Calculated properties

Within DFT (LDA), Mg substituting for In (6-fold site) in In7Sn3 (P63mc) (1 in 28) (remark: doubtful: it includes the strain energy of another functional's geometry) is found to have a ΔE_sub of -0.21 eV.
Mn substituting for Sn in SnSb2Te4 (R-3m) (1 in 4) was studied in rMS-RPBEl, where its calculated largest gap near EF equals 0.380 eV and its calculated gap between the highest occupied and lowest unoccupied levels equals 0.380 eV.
Neutral interstitial B (B_i) in Ru2Co3Ni (Pm) (36-atom cell) was studied in DFT-PBEsol, where its density of states N(E) averaged over approximately EF ± 0.4 eV equals 1.251 states/eV per atom, its spin polarisation in the vicinity of the Fermi level equals -10.04 %, its net spin magnetisation per cell equals 24.27 Bohr magnetons and its maximum spin magnetic moment on a single atom equals 1.680 Bohr magnetons.
Within DFT-PBEsol, Si-site Li (Li_Si) in Nb3Si2 (P4/mbm) (12.5% Li) is found to have a density of states N(E) averaged over approximately EF ± 0.4 eV of 0.497 states/eV per atom.
Within DFT-r2SCAN, IrPtSn4 (P4/mmm) is found to have a calculated band gap of 0.00 eV.
LaTaGe(100) (P4/nmm) (6.1 Å film) was studied in HSEsol, where its calculated band gap equals 0.00 eV.
Within optB88-vdW, TiNi3Si4 (Pm) is found to have a density of states N(E) averaged over approximately EF ± 0.4 eV of 0.541 states/eV per atom.
Al substituting for Pt in Y4Rh3Pt (P4/mmm) (1 in 4) was studied in OFR2, where its density of states N(E) averaged over approximately EF ± 0.4 eV equals 0.527 states/eV per atom.
A neutral Cu antisite on the Al site (Cu_Al) in Cu7Al (Fm-3m) (32-atom cell) was studied in DFT (LDA), where its density of states N(E) averaged over approximately EF ± 0.4 eV equals 0.288 states/eV per atom.
Within DFT-r2SCAN, a neutral Ti monovacancy (V_Ti) in ZrTiSn (P31m) (27-atom cell) is found to have a density of states N(E) averaged over approximately EF ± 0.4 eV of 0.838 states/eV per atom.
S-site As (As_S) (site 2 of 4) in Mo3SnS4Se4 (P3m1) (1 in 12) was studied in PET-OMat-S (machine-learned potential) (remark: doubtful: it includes the strain energy of another functional's geometry), where its ΔE_sub equals 1.38 eV.
Within DFT-r2SCAN, N-site C (C_N) (site 4 of 5) in Sc3GaAlN5 (R3m) (1 in 20) is found to have a ΔE_sub of 3.87 eV.
Within DFT-r2SCAN, N-site O (O_N) (site 3 of 4) in Ti2W5C3N4 (P3m1) (8.33% O) is found to have a density of states N(E) averaged over approximately EF ± 0.4 eV of 0.351 states/eV per atom.
Within DFT (LDA), Ag4SnSe5(001) (I4/m) (10.9 Å film) is found to have a work function φ of 5.04 eV.
A nanosheet of TiCl2 (R3m) (2 layers) was studied in rVV10, where its cleavage energy equals 0.35 J m-2.
Within HISS+SOC, CaAuIn2(110) (Cmcm) (8.4 Å film) is found to have a work function φ of 3.16 eV.